| formula | symmetry | system | theory | result |
|---|---|---|---|---|
| Ba2ZnSi3 | Fmmm | - | r²SCAN | median-to-maximum ratio of the plasma frequencies along the three principal axes 0.92; solar-weighted absorptance of a planar surface 60 %; T$_{vis}$ (daylight, 10 nm thick film) 36 %; negative of the ratio of the real to the imaginary part of the permittivity at 633 nm 0.00; optical reflectance for 633 nm light 32 %; ΔR between polarizations at 633 nm 16 points |
| Tl2Cu3(SeO3)6 | P-1 | - | r2SCAN+U | E$_{f}$ -0.9 eV atom⁻¹ |
| tetragonal Sr$_{4}$Zr$_{3}$TiO$_{12}$ | #123 | - | HSE06 | computed bandgap 3.4 eV |
| alpha-LaB$_{3}$O$_{6}$ | - | - | r²SCAN | lattice thermal conductivity along the a axis at 300 K from the Boltzmann transport equation with r2SCAN 7.04 W/mK; κ$_{ph}$(300 K) parallel to b from the Peierls–Boltzmann equation at the r²SCAN level 3.45 W/mK; lattice thermal conductivity κ$_{L}$ in the c direction at 300 K from the phonon BTE with the r2SCAN functional 3.48 W/mK; Λ at κ$_{cum}$/κ$_{L}$ = 0.5 (r2SCAN phonon BTE, 300 K) 14.8 nm; lattice contribution to the thermal conductivity at 300 K (directional average, single isotope per element, r2SCAN + BTE) 5.81 W/mK; four-phonon scattering fraction for heat-carrying modes at 300 K from the Boltzmann transport equation with r2SCAN 12.8 % |
| hexagonal Er$_{5}$HgTl$_{3}$ | #193 | (10-10) slab | r²SCAN | surface energy 1.1 J m⁻² |
| Sr2Pd3Bi5 | Cmc21 | - | r²SCAN | r2SCAN plasma frequency 2.11 eV; r2SCAN resistivity of a square wire of width 8 nm at 300 K 158.2 μΩ cm; Ziman resistivity ρ$_{e}$-ph at T = 77 K (r²SCAN) 42.00 μΩ cm; Drude transport lifetime τ$_{tr}$ at T = 300 K 6.15 fs; r2SCAN relative temperature coefficient of the electron-phonon resistivity, d(ln ρ)/dT, at 300 K 0.338 % per K; resistivity ratio of the least conductive to the most conductive direction at the r2SCAN level 2.62 |
| orthorhombic Mg$_{2}$MnGa$_{3}$ | #63 | - | r²SCAN | hyperbolic bandwidth 0.00 eV; chroma C* 3; L* 83.2; CIELAB red–green component -2; CIELAB yellow-blue coordinate b* 2; lowest plasma energy E$_{p}$ over electric-field directions 2.73 eV |
| rhombohedral RbPrO$_{2}$ | #166 | - | r²SCAN | minimum Grüneisen parameter of zone-center modes above 50 cm⁻¹ 0.75; mode Grüneisen parameter of the highest-frequency zone-center phonon 0.90; pressure coefficient of the highest zone-center phonon frequency 5.44 cm⁻¹ per GPa; highest Γ-point phonon frequency without LO–TO splitting 439 cm^-1; pressure shift rate dν/dP of the highest-wavenumber Raman band 5.44 cm⁻¹ per GPa; bulk modulus K under hydrostatic loading 73 GPa |
| cubic LiPd$_{3}$In$_{4}$ | #229 | - | linear response in r2SCAN | total EPC strength 0.53 |
| ZnMnTi₂O₆ | R3, No. 146 | - | r²SCAN | E$_{f}$ -2.7 eV atom⁻¹ |
| Na2WO4 | Fd-3m | - | r²SCAN | lattice thermal conductivity along the a axis at 300 K from the Boltzmann transport equation with r2SCAN 2.43 W/mK; κ$_{ph}$(300 K) parallel to b from the Peierls–Boltzmann equation at the r²SCAN level 2.43 W/mK; lattice thermal conductivity κ$_{L}$ in the c direction at 300 K from the phonon BTE with the r2SCAN functional 2.43 W/mK; Λ at κ$_{cum}$/κ$_{L}$ = 0.5 (r2SCAN phonon BTE, 300 K) 10.7 nm; lattice contribution to the thermal conductivity at 300 K (directional average, single isotope per element, r2SCAN + BTE) 2.46 W/mK; four-phonon scattering fraction for heat-carrying modes at 300 K from the Boltzmann transport equation with r2SCAN 11.3 % |
| LaBi3Te6 | P21/m | - | derived from perturbation theory for the dielectric response (r2SCAN) | maximum principal refractive index n$_{max}$ 4.04; average Born effective charge of Bi 4.69 e |